C$_{40}$H$_{24}$S$_{2}$ (space group P$\bar{1}$) was studied in r2SCAN+rVV10, where its ΔE(VB1–VB2) equals 0.46 eV.